Formula & Symmetry & Theory & Remark & Enthalpy of formation [eV/atom] \\
\hline
In$_{3}$Ga$_{4}$SbAs$_{6}$ & #8 & PBEsol & - & -0.21 \\
MgAg$_{2}$SnS$_{4}$ & #111 & LDA & - & -0.60 \\
La2Y2BiSb & Imma & GAM & - & -0.53 \\
RbScTe$_{2}$ & #166 & rSCAN & doubtful: it includes the strain energy of another functional's geometry & -1.46 \\